[HSE06 hybrid DFT] orthorhombic Li2KBr3 [Immm, #71]: calculated E_g^dir = 5.54 eV, calculated E_gap with SO coupling = 5.47 eV
[HSE06 hybrid DFT] C11H8FNO [P-1]: calculated E_g^dir = 3.51 eV, calculated E_gap with SO coupling = 3.41 eV
[r²SCAN+rVV10] CsDy(C2O4)(SO4)·H2O [P21/c] (remark: 4f levels left out): calculated E_g^dir = 3.90 eV
[HSE06 hybrid DFT] SrZnSn(PO4)2 [P-1]: calculated E_g^dir = 4.52 eV, calculated E_gap with SO coupling = 4.51 eV, calculated smallest direct gap including spin–orbit coupling (SOC) = 4.51 eV
[HSE06 hybrid DFT] Cs2PtH6 [Fm-3m]: calculated E_g^dir = 4.89 eV, calculated E_gap with SO coupling = 4.77 eV, calculated smallest direct gap including spin–orbit coupling (SOC) = 4.77 eV
[HSE06 hybrid DFT] monoclinic CoK2Cl2F2 [C2/m, #12]: calculated E_g^dir = 4.78 eV
[HSE06 hybrid DFT] monoclinic C7H6BNO2 [P2_1/c, #14]: calculated E_g^dir = 4.61 eV, calculated E_gap with SO coupling = 4.38 eV
[HSE06 hybrid DFT] monoclinic PuLi5O6 [C2/m, #12]: calculated E_g^dir = 3.26 eV
[HSE06 hybrid DFT] rhombohedral SrMgS2O8 [R-3, #148]: calculated E_g^dir = 8.27 eV, calculated E_gap with SO coupling = 8.21 eV
[HSE06 hybrid DFT] CsNa2SbS4 [I-42m]: calculated E_g^dir = 3.56 eV, calculated E_gap with SO coupling = 3.55 eV, calculated smallest direct gap including spin–orbit coupling (SOC) = 3.55 eV
[r²SCAN+rVV10] orthorhombic HoSI [Pmmn, #59] (remark: 4f levels left out): calculated E_g^dir = 2.93 eV, calculated E_gap with SO coupling = 2.74 eV, calculated smallest direct gap including spin–orbit coupling (SOC) = 2.74 eV
[HSE06 hybrid DFT] monoclinic Cs2NaCoC6N6 [P2_1/c, #14]: calculated E_g^dir = 6.88 eV, calculated E_gap with SO coupling = 6.85 eV